DFT results

At the r²SCAN level, the (110) surface plane of Mg3PtAu2 [P4/mmm] (4.5 Å film) shows a work function Φ of 3.79 eV. At the HSE12s level, the (110) surface plane of IrNiCu2 [P4mm] (7.4 Å film) shows a work function Φ of 4.70 eV. At the r²SCAN level, the (10-10) surface plane of Ca2PdAl3 [P63/mmc] (9.7 Å film) shows a work function Φ of 3.00 eV. At the HSE level, the (110) surface of Rh2AgZn3 [P4/mmm] (8.6 Å film) shows a work function Φ of 4.52 eV.